[DFT-r2SCAN] a-InGaZnO4 at a low density of 5.53 g/cm³, O atom (neighbours Ga at 1.90 Å (which has 4 O), Zn at 2.09 Å (4 O), In at 2.14 Å (4 O), In at 2.58 Å (6 O); 4.12 Å from the defect) at an O vacancy holding one H (charge 0; as H on metal; the missing O was bonded to 1 In, 1 Ga and 1 Zn; nearest metals Zn at 1.8 Å, In at 2.4 Å, Ga at 2.8 Å, In at 3.2 Å and Zn at 3.4 Å) (remark: not checked against measurements; a learned potential made the glass; it may ionize in a larger cell; this form is never the stable one in HSE06): ¹⁷O isotropic hfcc = -68.9 MHz, smallest-magnitude principal value of the ¹⁷O hyperfine tensor = -60.3 MHz, principal ¹⁷O hyperfine coupling constant of intermediate magnitude = -60.5 MHz, ¹⁷O hyperfine principal value (largest in magnitude) = -85.9 MHz